Computed values

| crystal | symmetry | system | functional | remark | formation energy [eV] |
|---|---|---|---|---|---|
| CdI2-type HfS2 | - | Li_{i}^{×} center, -1% biaxial (0001) strain, 27-atom supercell, Hf-rich conditions | r²SCAN | doubtful: it includes the strain energy of another functional's geometry | -1.62 |
| YSc2N3 | No. 10 | V_{N}^{×} center (site 2 of 4), 24 atoms per supercell, pure elements as reference | PET-MAD-S 1.6 (machine-learned potential) | - | 4.15 |